[DFT-PBEsol] Th diffusion along the coincidence interface of Ir(111) with bcc Ta(110), coincidence lattice with 6:5 surface cells, θ = 19.5°, ε(Ta) = 0.8%, -1.3% (remark: the same calculation in r2SCAN missed its lab check; an idealized interface; may depend on the cell's width): migration energy of the Th–vacancy pair on Ir sites along [-101] = 2.40 eV, migration energy of the Th–vacancy pair on Ir sites along [1-21] = 2.40 eV